DFT results

SrBiO₃ in No. 146 | r2SCAN+D3(BJ)-ATM | relative permittivity ε_r (electronic contribution, averaged over directions) 4.522 | isotropically averaged refractive index n(λ → ∞) 2.127 | optical anisotropy Δn (n_e − n_o) 0.012
MgCd₂SbClI₂ in No. 6 | EV93 (remark: doubtful) | relative permittivity ε_r (electronic contribution, averaged over directions) 4.827 | isotropically averaged refractive index n(λ → ∞) 2.197
BaSrCdMoO₆ in No. 216 | LDA+U | relative permittivity ε_r (electronic contribution, averaged over directions) 5.041 | isotropically averaged refractive index n(λ → ∞) 2.245 | optical anisotropy Δn (n_e − n_o) 0.000
SrAu2O2 in I41/amd | DFT (PBEsol) (remark: doubtful) | relative permittivity ε_r (electronic contribution, averaged over directions) 7.243 | isotropically averaged refractive index n(λ → ∞) 2.691
CsScCdI6 in P312 | GAM | relative permittivity ε_r (electronic contribution, averaged over directions) 3.828 | isotropically averaged refractive index n(λ → ∞) 1.956 | optical anisotropy Δn (n_e − n_o) -0.268
gallium(III) arsenate in No. 141 | r2SCAN+D4 | relative permittivity ε_r (electronic contribution, averaged over directions) 3.965 | isotropically averaged refractive index n(λ → ∞) 1.991 | optical anisotropy Δn (n_e − n_o) 0.140
GaSc2AlN4 in Cm | DFT (PBEsol) | relative permittivity ε_r (electronic contribution, averaged over directions) 8.685 | isotropically averaged refractive index n(λ → ∞) 2.947
Ra₂ZrSnO₆ in No. 225, +1% biaxial strain in the (001) plane | r2SCAN+D3(BJ) | relative permittivity ε_r (electronic contribution, averaged over directions) 4.389 | isotropically averaged refractive index n(λ → ∞) 2.095 | optical anisotropy Δn (n_e − n_o) -0.001
Na₂SnCl₄F₂ in No. 12 | r2SCAN meta-GGA | relative permittivity ε_r (electronic contribution, averaged over directions) 2.602 | isotropically averaged refractive index n(λ → ∞) 1.613
Ca2MgAsClI2 in Pm | DFT (PBEsol) (remark: doubtful) | relative permittivity ε_r (electronic contribution, averaged over directions) 4.295 | isotropically averaged refractive index n(λ → ∞) 2.072
Li₂TlI₃ in No. 115, at 4 GPa | DFT (PBEsol) | relative permittivity ε_r (electronic contribution, averaged over directions) 5.051 | isotropically averaged refractive index n(λ → ∞) 2.247 | optical anisotropy Δn (n_e − n_o) -0.109
Sc2Se2Te in Immm | DFT (PBEsol) (remark: doubtful) | relative permittivity ε_r (electronic contribution, averaged over directions) 12.27 | isotropically averaged refractive index n(λ → ∞) 3.503